* WSe3 (Pm-3m, no. 221): WC density of states within about 0.2 eV of the Fermi level 0.703 states/eV per atom, mean Fermi velocity 5.961 10⁵ m/s
* WGeSi (Cmmm), +1.2% biaxial strain in the (001) plane: r2SCAN density of states within about 0.2 eV of the Fermi level 0.164 states/eV per atom
* Hf2Ge2PI (P4mm, no. 99), on the lattice of Hf2Si2PI: PBE (remark: doubtful) density of states within about 0.2 eV of the Fermi level 0.184 states/eV per atom
* Mo (Im-3m, no. 229): r2SCAN density of states within about 0.2 eV of the Fermi level 0.561 states/eV per atom, mean Fermi velocity 8.299 10⁵ m/s, shear modulus (Hill average) 123.8 GPa, Young's modulus (Hill average) 322.4 GPa, elastic constant C11 489.6 GPa, elastic constant C12 162.9 GPa [lab value: shear modulus = 123 GPa (isotropic-solid value), Young's modulus = 330 GPa (bcc), C11 = 460 GPa (bcc, single crystal, 298 K), C12 = 176 GPa (bcc, single crystal, 298 K)]
* SbNbTe4 (P-6m2, no. 187), at 4 GPa: r2SCAN density of states within about 0.2 eV of the Fermi level 0.782 states/eV per atom
* W2Mo (P-3m1, no. 164), +1.5% biaxial strain in the (0001) plane: AM05 density of states within about 0.2 eV of the Fermi level 0.500 states/eV per atom, mean Fermi velocity 7.677 10⁵ m/s
* NbWS2Se2 (P-6m2, no. 187), +1% biaxial strain in the (0001) plane: RPBE density of states within about 0.2 eV of the Fermi level 0.506 states/eV per atom
* FePt2Ni4 (R-3m, no. 166), -2.4% biaxial strain in the (0001) plane: r2SCAN density of states within about 0.2 eV of the Fermi level 0.980 states/eV per atom, spin polarisation near the Fermi level -69.92 %, largest spin moment on one atom 3.104 μB
* Ba2CrMnO6 (P-3m1, no. 164), +2% biaxial strain in the (0001) plane, other dimensions held: PBE density of states within about 0.2 eV of the Fermi level 0.466 states/eV per atom, spin polarisation near the Fermi level 78.52 %, largest spin moment on one atom 2.252 μB, energy relative to the unstrained cell 6.346 meV/atom, mean in-plane stress, positive in tension 3.705 GPa
* LaMnSi2 (Cmcm, no. 63): LDA density of states within about 0.2 eV of the Fermi level 0.548 states/eV per atom, spin polarisation near the Fermi level -21.79 %, largest spin moment on one atom 1.630 μB [lab value: ordered moment = 2.07 μB (TbFeSi2 type, for Mn, neutron diffraction)]
* Ag2Sn3 (P-3m1), -3% uniaxial strain along [11-20], other dimensions held: PBE density of states within about 0.2 eV of the Fermi level 0.437 states/eV per atom, uniaxial stress, positive in tension -2.293 GPa
* Ge2C3 (R3m, no. 160), at 6 GPa: LDA density of states within about 0.2 eV of the Fermi level 0.154 states/eV per atom
* HfSn (Pnma): WC (remark: doubtful) density of states within about 0.2 eV of the Fermi level 0.241 states/eV per atom
* Ag3Cu2NiSb2 (Amm2, no. 38): LDA density of states within about 0.2 eV of the Fermi level 0.364 states/eV per atom
* PtNiSi2 (Pmc21, no. 26): PBE density of states within about 0.2 eV of the Fermi level 0.257 states/eV per atom
* Fe7Co (P2/m, no. 10), -3% uniaxial strain along [010]: PBEsol density of states within about 0.2 eV of the Fermi level 0.902 states/eV per atom, spin polarisation near the Fermi level 22.72 %, largest spin moment on one atom 2.352 μB, uniaxial stress, positive in tension -7.520 GPa
* MoNbCN (P3m1, no. 156): WC density of states within about 0.2 eV of the Fermi level 0.192 states/eV per atom, mean Fermi velocity 3.457 10⁵ m/s
* Li3Bi (P63/mmc, no. 194): PBEsol (remark: doubtful: the average over energy may be far from the value at the Fermi level itself, and can even change the other way) density of states within about 0.2 eV of the Fermi level 0.163 states/eV per atom
* InCuOTe (Pmm2, no. 25): WC+SOC density of states within about 0.2 eV of the Fermi level 0.297 states/eV per atom, mean Fermi velocity 3.895 10⁵ m/s
* Mn3Al (I4/mmm, no. 139), -2% biaxial strain in the (001) plane: r2SCAN density of states within about 0.2 eV of the Fermi level 0.572 states/eV per atom, mean Fermi velocity 3.120 10⁵ m/s, spin polarisation near the Fermi level -69.68 %, largest spin moment on one atom 3.594 μB, energy relative to the unstrained cell 6.024 meV/atom, mean in-plane stress, positive in tension -3.687 GPa
* NbMoS3Se (P3m1, no. 156), +2.4% biaxial strain in the (10-10) plane, other dimensions held: rev-vdW-DF2 density of states within about 0.2 eV of the Fermi level 0.478 states/eV per atom, energy relative to the unstrained cell 7.552 meV/atom, mean in-plane stress, positive in tension 2.683 GPa
* Pt2Te3 (R-3m), +1.2% uniaxial strain along [0001]: PBE density of states within about 0.2 eV of the Fermi level 0.278 states/eV per atom
* YRu2P2 (I4/mmm, no. 139), -2% uniaxial strain along [001]: r²SCAN+SOC density of states within about 0.2 eV of the Fermi level 0.344 states/eV per atom, energy relative to the unstrained cell 4.302 meV/atom, uniaxial stress, positive in tension -4.590 GPa
* MgAl (R-3m): PBE density of states within about 0.2 eV of the Fermi level 0.415 states/eV per atom, mean Fermi velocity 11.81 10⁵ m/s, shear modulus (Hill average) 27.60 GPa, Young's modulus (Hill average) 70.53 GPa, elastic constant C11 81.57 GPa, elastic constant C12 32.31 GPa
* EuPd2Sn2 (P4/nmm, no. 129): WC (remark: doubtful) density of states within about 0.2 eV of the Fermi level 0.975 states/eV per atom, spin polarisation near the Fermi level 52.90 %
* SnWS2Se2 (P3m1, no. 156): PBE+D3(BJ) density of states within about 0.2 eV of the Fermi level 0.244 states/eV per atom
* ZrTi4N5 (R-3m), +2% uniaxial strain along [0001]: PBEsol density of states within about 0.2 eV of the Fermi level 0.412 states/eV per atom, energy relative to the unstrained cell 4.594 meV/atom, uniaxial stress, positive in tension 7.705 GPa
* ordered Hf1.5Ti1.5N2 (R32, no. 155): vdW-DF-cx density of states within about 0.2 eV of the Fermi level 0.409 states/eV per atom
* NiTi2S2Se2 (Cm, no. 8), -1% uniaxial strain along [100]: PBEsol density of states within about 0.2 eV of the Fermi level 0.380 states/eV per atom, energy relative to the unstrained cell 0.757 meV/atom, uniaxial stress, positive in tension -1.357 GPa
* MnFeNi6 (P4/mmm), +1.6% biaxial strain in the (001) plane, other dimensions held: PBE density of states within about 0.2 eV of the Fermi level 0.720 states/eV per atom, spin polarisation near the Fermi level -46.30 %, largest spin moment on one atom 3.405 μB, energy relative to the unstrained cell 7.033 meV/atom, mean in-plane stress, positive in tension 5.986 GPa
* Ag2Y (Fd-3m, no. 227), on the lattice of Li2Y: PBE density of states within about 0.2 eV of the Fermi level 0.864 states/eV per atom, shear modulus (Hill average) 15.60 GPa, Young's modulus (Hill average) 42.51 GPa, elastic constant C11 74.22 GPa, elastic constant C12 39.97 GPa, elastic constant C44 14.67 GPa
* NbW4 (Fmmm, no. 69): PBE density of states within about 0.2 eV of the Fermi level 0.406 states/eV per atom